r²SCAN+rVV10 gives amorphous Si94Mg6 oxide (remark: a learned potential made the glass) a density of 2.193 g/cm³, a Young's modulus of 65.5 GPa, a mean coordination of the cations of 4.00, a mean bond length of 1.641 Å and a formation energy of -2.96 eV/atom.

r²SCAN+rVV10 predicts that amorphous Al59La26Hf10Y5 oxynitride with 23% N (remark: a learned potential made the glass) has a density of 4.995 g/cm³, a Young's modulus of 116 GPa, a mean coordination of the cations of 5.12, a mean bond length of 2.120 Å and a formation energy of -2.97 eV/atom.

r²SCAN+rVV10 predicts that a-Ga$_{15}$Ge$_{46}$Te$_{39}$ (at.%) (remark: a learned potential made the glass) has a density of 5.386 g/cm³, a Young's modulus of 41.7 GPa, a mean coordination of 3.38, a mean bond length of 2.602 Å and a formation energy of -0.00872 eV/atom.

r²SCAN+rVV10 predicts that a-Ge$_{30}$Te$_{49}$Se$_{21}$ (at.%) (remark: a learned potential made the glass) has a density of 5.097 g/cm³, a Young's modulus of 20.8 GPa, a mean coordination of 2.66, a mean bond length of 2.581 Å and a formation energy of -0.0214 eV/atom.

r²SCAN+rVV10 gives a-Zr$_{0.64}$Hf$_{0.16}$Al$_{0.12}$Si$_{0.08}$O$_{1.203}$N$_{0.491}$ (remark: a learned potential made the glass) a density of 5.880 g/cm³, a Young's modulus of 150 GPa, a mean coordination of the cations of 5.77, a mean bond length of 2.090 Å and a formation energy of -2.95 eV/atom.

r²SCAN+rVV10 gives amorphous Zr76Si15Sr9 oxide (remark: a learned potential made the glass) a density of 4.978 g/cm³, a Young's modulus of 117 GPa, a mean coordination of the cations of 6.23, a mean bond length of 2.134 Å and a formation energy of -3.53 eV/atom.

r²SCAN+rVV10 gives amorphous Hf40La25Ti25Al10 oxide (remark: a learned potential made the glass) a density of 6.717 g/cm³, a Young's modulus of 117 GPa, a mean coordination of the cations of 6.19, a mean bond length of 2.164 Å and a formation energy of -3.62 eV/atom.

r²SCAN+rVV10 predicts that a-(SiO$_2$)$_{0.74}$(ZnO)$_{0.26}$ (remark: a learned potential made the glass) has a density of 2.785 g/cm³, a Young's modulus of 59.3 GPa, a mean coordination of the cations of 3.92, a mean bond length of 1.707 Å and a formation energy of -2.67 eV/atom.

r²SCAN+rVV10 predicts that a-Ge$_{20}$Sb$_{12}$Te$_{68}$ (at.%) (remark: a learned potential made the glass) has a density of 5.603 g/cm³, a Young's modulus of 20.6 GPa, a mean coordination of 2.69, a mean bond length of 2.776 Å and a formation energy of 0.0473 eV/atom.

r²SCAN+rVV10 gives a-Sb$_{48}$Te$_{29}$Se$_{23}$ (at.%) (remark: a learned potential made the glass) a density of 5.712 g/cm³, a Young's modulus of 22.3 GPa, a mean coordination of 2.67, a mean bond length of 2.812 Å and a formation energy of -0.0553 eV/atom.

r²SCAN+rVV10 gives a-(SiO$_2$)$_{0.586}$(MgO)$_{0.264}$(Al$_2$O$_3$)$_{0.121}$(B$_2$O$_3$)$_{0.029}$ (remark: a learned potential made the glass) a density of 2.588 g/cm³, a Young's modulus of 87.1 GPa, a mean coordination of the cations of 4.18, a mean bond length of 1.755 Å and a formation energy of -3.00 eV/atom.

r²SCAN+rVV10 gives a-As$_{40}$Te$_{34}$Se$_{26}$ (at.%) (remark: a learned potential made the glass) a density of 4.994 g/cm³, a Young's modulus of 16.3 GPa, a mean coordination of 2.45, a mean bond length of 2.560 Å and a formation energy of 0.0505 eV/atom.

r²SCAN+rVV10 gives a-Ge$_{11}$Si$_5$Sb$_9$Se$_{75}$ (at.%) (remark: a learned potential made the glass) a density of 4.281 g/cm³, a Young's modulus of 13.8 GPa, a mean coordination of 2.42, a mean bond length of 2.419 Å and a formation energy of -0.142 eV/atom.

r²SCAN+rVV10 gives amorphous Si5Te85Se10 (remark: a learned potential made the glass) a density of 5.450 g/cm³, a Young's modulus of 19.5 GPa, a mean coordination of 2.27, a mean bond length of 2.745 Å and a formation energy of 0.0698 eV/atom.

r²SCAN+rVV10 predicts that amorphous Si58B42 oxynitride with 47% N (remark: a learned potential made the glass) has a density of 2.380 g/cm³, a Young's modulus of 110 GPa, a mean coordination of the cations of 3.57, a mean bond length of 1.596 Å and a formation energy of -1.84 eV/atom.

r²SCAN+rVV10 predicts that a-Ge$_{17}$As$_{20}$Te$_6$Se$_{57}$ (at.%) (remark: a learned potential made the glass) has a density of 4.382 g/cm³, a Young's modulus of 15.8 GPa, a mean coordination of 2.54, a mean bond length of 2.424 Å and a formation energy of -0.106 eV/atom.